Within r2SCAN, B substitutionals on Si sites at the (011) TB in C54 TiSi2 (solute loading 0.88 atoms nm⁻², a the shortest axis, c the longest) is found to have a shortest B-Si distance of 2.07 Å, a shortest B-Ti distance of 2.42 Å, a Bader charge of the B solute of -1.16 e and an expansion normal to the boundary, relative to the clean one of -0.04 Å.